Sc2InN3 (space group No. 11); WC; theoretical energy band gap: 1.17 eV
FeB (space group No. 63), +2.4% (001) biaxial strain, out-of-plane dimension fixed; hybrid DFT (HSE06) (remark: doubtful: the cells may be in different spin or electronic states, so their differences needn't come from the stated change; without LO-TO splitting); maximum zone-center phonon frequency (no LO-TO splitting): 919 1/cm
NbZr5C6 (space group No. 164); SG4; formation energy: -0.88 eV atom⁻¹
Al4Se3S2 (space group C2/m); hybrid DFT (HSE06); formation energy: -0.80 eV atom⁻¹
MgCu2-type SrPt2; LDA (VWN); electronic density of states near the Fermi level (within about 0.2 eV): 0.697 states/eV per atom
PdPtAs4 (space group No. 14); DFT-PBEsol; formation energy: -0.45 eV atom⁻¹
MgSeO4 (space group I-4); revTPSS; formation energy: -1.37 eV atom⁻¹ [experiment: MgSeO4 (phase not stated): formation enthalpy -1.673 eV/atom (298 K)]
Co2PtNiSi2 (space group No. 115); DFT (r2SCAN); electronic density of states near the Fermi level (within about 0.4 eV): 0.566 states/eV per atom
GaAlB3N5 (space group No. 160), at 20 GPa; DD-r2SCANH+SOC; theoretical energy band gap: 4.15 eV
Hf4Mn (space group I4/m); DFT (LDA); electronic density of states near the Fermi level (within about 0.2 eV): 0.989 states/eV per atom
KTaAs2 (space group No. 122); hybrid DFT (HSE06); lowest zone-center optical phonon frequency (negative if imaginary): 23.58 1/cm
Zr5Zn (space group No. 189), +0.75% shear, axes [1-100] and [11-20]; hybrid DFT (HSE06); lowest zone-center optical phonon frequency (negative if imaginary): 65.37 1/cm
ordered BeSn0.5Si0.5As2 (space group No. 82), under biaxial strain of +0.8% in the (110) plane; hybrid DFT (HSE06); out-of-plane strain normal to (110): -0.352 %
BaAuIn3 (space group I4mm); optB86b-vdW; electronic density of states near the Fermi level (within about 0.2 eV): 0.405 states/eV per atom
ScO2 (space group No. 2); DFT-PBEsol (remark: without LO-TO splitting); maximum zone-center phonon frequency (no LO-TO splitting): 1038 1/cm
D03 Fe3Ge, [111] axis strained uniaxially by +2.4%; MACE-MPA-0 (machine-learned potential) (remark: without LO-TO splitting); maximum zone-center phonon frequency (no LO-TO splitting): 246 1/cm